Simulation summary

Calculations on Rb2LaPd5As2 (space group I4/mmm, tetragonal) with DFT (r2SCAN) yield a mass per unit volume of 6.99 g/cm^3, an E_hull (compound itself excluded from the hull) of 16 meV/atom, a cohesive energy of 3.83 eV atom⁻¹ and a total density of states (TDOS) at E_F of 0.23 per eV per atom.

Calculations on Ag3AlSb2S6 (space group R-3, rhombohedral) with r²SCAN+rVV10 yield a B_0 of 43 GPa.